| Crystal | Space group | Case | Method | Result |
|---|---|---|---|---|
| EuGa2Si2O8 | P-3 | at 300 K | r²SCAN | phononic part of the thermal conductivity 2.7 W m⁻¹ K⁻¹; κ_lat without phonon-isotope scattering 2.7 W m⁻¹ K⁻¹; phonon thermal conductivity for a grain size of 100 nm 2.1 W m⁻¹ K⁻¹; phonon thermal diffusivity Dph 1.3 mm²/s; constant-volume heat capacity 2.02 MJ/(m³ K); heat-capacity-weighted relative anharmonic linewidth (% of phonon frequency) 2.7 |
| Ba4PdP2 | I-42d, #122 | temperature: 300 K | r2SCAN+rVV10 | lattice thermal conductivity along the a axis 1.2 W m⁻¹ K⁻¹; lattice thermal conductivity along the b axis 1.2 W m⁻¹ K⁻¹; phonon thermal conductivity parallel to c 1.4 W m⁻¹ K⁻¹ |
| CuGaCr4Se8 | F-43m, #216 | temperature: 600 K | r²SCAN | phononic part of the thermal conductivity 4.8 W m⁻¹ K⁻¹; κ_lat without phonon-isotope scattering 4.8 W m⁻¹ K⁻¹; phonon thermal conductivity for a grain size of 100 nm 3.0 W m⁻¹ K⁻¹; phonon thermal diffusivity Dph 2.4 mm²/s; constant-volume heat capacity 1.97 MJ/(m³ K); heat-capacity-weighted relative anharmonic linewidth (% of phonon frequency) 2.0 |
| magnesium germanium nitride | I-42d, #122 | temperature: 300 K | r²SCAN | phononic part of the thermal conductivity 67 W m⁻¹ K⁻¹; κ_lat without phonon-isotope scattering 75 W m⁻¹ K⁻¹; phonon thermal conductivity for a grain size of 100 nm 26 W m⁻¹ K⁻¹; phonon thermal diffusivity Dph 28 mm²/s; constant-volume heat capacity 2.42 MJ/(m³ K); heat-capacity-weighted relative anharmonic linewidth (% of phonon frequency) 0.37 |
| NiGeF6 | R-3, #148 | temperature: 300 K | r2SCAN+U | lattice thermal conductivity along the a axis 8.0 W m⁻¹ K⁻¹; lattice thermal conductivity along the b axis 8.0 W m⁻¹ K⁻¹; phonon thermal conductivity parallel to c 11 W m⁻¹ K⁻¹ |
| CaHI | P4/nmm | at 600 K | r2SCAN+rVV10 | phononic part of the thermal conductivity 1.7 W m⁻¹ K⁻¹; κ_lat without phonon-isotope scattering 1.7 W m⁻¹ K⁻¹; phonon thermal conductivity for a grain size of 100 nm 1.4 W m⁻¹ K⁻¹; phonon thermal diffusivity Dph 1.1 mm²/s; constant-volume heat capacity 1.57 MJ/(m³ K); heat-capacity-weighted relative anharmonic linewidth (% of phonon frequency) 7.9 |
| gadolinium sesquichloride | C2/m, #12 | temperature: 300 K | r2SCAN+rVV10 | phononic part of the thermal conductivity 3.5 W m⁻¹ K⁻¹; κ_lat without phonon-isotope scattering 3.6 W m⁻¹ K⁻¹; phonon thermal conductivity for a grain size of 100 nm 2.4 W m⁻¹ K⁻¹; phonon thermal diffusivity Dph 2.4 mm²/s; constant-volume heat capacity 1.49 MJ/(m³ K); heat-capacity-weighted relative anharmonic linewidth (% of phonon frequency) 1.3 |
| Si(SO4)2 | C2/m | at 600 K | r2SCAN+rVV10 | phononic part of the thermal conductivity 2.9 W m⁻¹ K⁻¹; κ_lat without phonon-isotope scattering 2.9 W m⁻¹ K⁻¹; phonon thermal conductivity for a grain size of 100 nm 2.8 W m⁻¹ K⁻¹; phonon thermal diffusivity Dph 1.0 mm²/s; constant-volume heat capacity 2.92 MJ/(m³ K); heat-capacity-weighted relative anharmonic linewidth (% of phonon frequency) 5.9 |